DFT results

Ag2Au5Fe (I4/mmm) by HSE06 => calculated band-gap energy 0.00 eV
CdCuNaS2 (P3m1) by HSE06 => calculated minimum direct band gap 1.226 eV
B2 RuV (Pm-3m), uniaxial strain ∥ [111]: +1.2% by r2SCAN => density of states within about 0.2 eV of the Fermi energy 1.571 states/eV per atom, average electron speed at the Fermi level 3.158 10⁵ m/s, energy relative to the unstrained structure 1.604 meV/atom, tension-positive uniaxial stress 3.200 GPa
F6O2SiZn3 (P-3m1) by r²SCAN+D3(BJ) => E_form -2.57 eV atom⁻¹